Calculated properties

[PBEsol on HSE06 geometries] zinc-blende SiGe [F-43m], Co on Si's site, an ordered alloy, charge -2, spin 3/2, about Td symmetry, nucleus: Co with 4 Ge at 2.36 Å, part of the defect and with the most spin: net spin within the atom's Voronoi cell = 1.758 electrons